Calculated properties

At the r²SCAN level, Al4InP5 in R3m shows a cell parameter a of 3.927 Å, a c of 48.19 Å, a ρ_calc of 2.922 g/cm^3, an average nearest-neighbor distance of 2.380 Å, a minimum distance from In to its nearest neighbors of 2.480 Å and a longest center-to-vertex distance in the In coordination polyhedron of 2.550 Å.
At the SevenNet-l3i5 (machine-learned potential) level, CuGaMn in P63/mmc (+1.6% biaxial strain parallel to (11-20)) (remark: without LO-TO splitting) shows a top zone-centre optical mode of 233 cm⁻¹.